Simulation summary

With r2SCAN+rVV10, we obtain for B1 plutonium monoantimonide a D(EF) of 0.28 per eV per atom.
With r²SCAN, we obtain for Sc₅CoPd₄ [P4/mmm] a D(EF) of 0.53 per eV per atom.
Calculations on Ta₆W₅Al [Immm] with r²SCAN yield a D(EF) of 0.63 per eV per atom.
With r²SCAN, we obtain for Ca2Y2In3 [R-3m] a D(EF) of 0.69 per eV per atom.
With r²SCAN, we obtain for Au3Cd5 [I4/mcm] a D(EF) of 0.15 per eV per atom.
With r²SCAN, we obtain for Y₄Ga₂Sn₅ [P2/m] a D(EF) of 0.25 per eV per atom.
Calculations on La₅Co₃ [P-1] with r²SCAN yield a D(EF) of 0.80 per eV per atom.
Calculations on TaVMoRu [P4mm] with r²SCAN yield a D(EF) of 0.34 per eV per atom.
Calculations on Ga₆AlSn [P4/mmm] with r²SCAN yield a D(EF) of 0.37 per eV per atom.
Calculations on Ag₁₃In₅ [Pm] with r²SCAN yield a D(EF) of 0.24 per eV per atom.
With r²SCAN, we obtain for GdPtSn [P-62m] a D(EF) of 0.29 per eV per atom.
Calculations on BaCoGe [Cmme] with r2SCAN+rVV10 yield a D(EF) of 0.49 per eV per atom.
Calculations on Sr₂Rh₄Sn₃Bi [P-4m2] with r²SCAN yield a D(EF) of 0.56 per eV per atom.
With r²SCAN, we obtain for Sc₂Rh₅AgB₂ [P4/mbm] a D(EF) of 0.48 per eV per atom.
Calculations on AlTeSe₄ [P2/m] with r2SCAN+rVV10 yield a D(EF) of 0.30 per eV per atom.
Calculations on CaPd₆Ga₁₂ [R-3m] with r²SCAN yield a D(EF) of 0.20 per eV per atom.
With r²SCAN, we obtain for ZrNbSi [P4/nmm] a D(EF) of 0.41 per eV per atom.
Calculations on Pd₈Au₂As [P4/mmm] with r²SCAN yield a D(EF) of 0.65 per eV per atom.
Calculations on Sc₂Pt₉Bi [P4/mmm] with r²SCAN yield a D(EF) of 0.51 per eV per atom.
Calculations on Ta₃FeRu₂ [Cmmm] with r²SCAN yield a D(EF) of 0.47 per eV per atom.
Calculations on YSc₆S₈ [Fm-3m] with r²SCAN yield a D(EF) of 0.38 per eV per atom.
With r²SCAN, we obtain for Ba₇PtAu₄ [Cm] a D(EF) of 0.64 per eV per atom.
Calculations on filled beta-Mn-type Mo₃Pt₂N with r²SCAN yield a D(EF) of 0.22 per eV per atom.
With r²SCAN, we obtain for Zr3TiBi2 [Immm] a D(EF) of 0.40 per eV per atom.